Computed values

LaMnHfO$_{5}$ (Cc) | r2SCAN+U (remark: the magnetic order is undecided) | largest atomic moment 3.59 μB | magnetisation 0.48 T | size of the spin polarisation at Fermi level 100 % | lead of parallel spins over the best other order 0.0 meV per magnetic atom
ScFe$_{4}$Ga$_{8}$ (I4/mmm), double counting: fixed, kelvin: 600 | PBEsol+DMFT at 600 K with a fixed double counting | magnetic ions' share of the states at the poorer edge of the gap by DMFT, taken as 0 if there is no gap or a wide band sets it 0.00 %
Y$_{2}$ScNi$_{2}$Bi$_{5}$ (P2$_{1}$/m) | r2SCAN+rVV10 | net moment 0.00 μB/atom
CoTa2O7 (C222) | r2SCAN+U+rVV10 | density 7.02 g/cm³ | energy above competing phases 78 meV/atom
Fe$_{6}$Al$_{2}$C (Fm$\bar{3}$m), (100) surface | DFT (PBEsol) | surface energy 2.57 J/m2
Bi$_{3}$RhZrIr$_{3}$O$_{14}$ (C2/m), (110) surface | r2SCAN meta-GGA | surface energy 1.09 J/m2
TlLaCu6O8 (Fm-3m) | r2SCAN+U | largest atomic moment 0.57 μB | magnetisation 0.00 T | lead of parallel spins over the best other order -77.9 meV per magnetic atom
Ni$_{3}$GeS$_{5}$ (R$\bar{3}$m) | r2SCAN+rVV10 | density 4.65 g/cm³ | energy above competing phases 15 meV/atom | cohesive energy 4.26 eV/atom
CuAl$_{2}$SbO$_{6}$ (Pna2$_{1}$) | r2SCAN+rVV10 | net moment 0.00 μB/atom
MgIn$_{2}$SiN$_{4}$ (I$\bar{4}$) | r2SCAN meta-GGA | energy of formation -0.68 eV/atom
PrNiSb (F-43m) | r2SCAN meta-GGA (remark: 4f moments left out) | net moment 0.00 μB/atom
ClF·HF (P21) | rev-vdW-DF2 | energy of formation -1.00 eV/atom
YAu3O6 (I41/a) | r2SCAN meta-GGA | net moment 0.00 μB/atom
V$_{3}$NiSb$_{5}$ (Pm) | r2SCAN+rVV10 | volume 20.1 Å³/atom
Y$_{3}$GaO$_{6}$ (Ibca) | r2SCAN+U | energy of formation -3.42 eV/atom
YV5Co3 (P3m1) | r2SCAN meta-GGA (remark: the magnetic order is undecided) | net moment 0.07 μB/atom
LiO$_{2}$ (Cccm), (110) surface | r2SCAN meta-GGA | surface energy 0.26 J/m2
Cu$_{12}$VAs$_{3}$S$_{16}$ (R3c) | r2SCAN meta-GGA | volume 18.1 Å³/atom
CrO(SO$_{4}$) (C2/c) | r2SCAN+U | energy of formation -1.69 eV/atom
Heusler Co2ZrSn (Fm-3m) | DFT (PBEsol) | shear modulus 83 GPa | Young's modulus 215 GPa
CuPdO$_{2}$ (P4$_{2}$/mmc) | r2SCAN+U+rVV10 | largest atomic moment 0.60 μB | magnetisation 0.00 T | size of the spin polarisation at Fermi level 0.00 % | lead of parallel spins over the best other order -21.5 meV per magnetic atom
Ca$_{2}$SiO$_{4}$ (Fd$\bar{3}$m) | DD-r2SCANH | excess of the least direct gap over the band gap by DD-r2SCANH 0.41 eV
Sb$_{5}$B$_{24}$O$_{2}$N$_{22}$Br$_{6}$F (P1), (001) surface | r2SCAN+rVV10 | surface energy 0.11 J/m2
BiRuO$_{4}$ (Fdd2) | r2SCAN meta-GGA | shear modulus 52 GPa | Young's modulus 134 GPa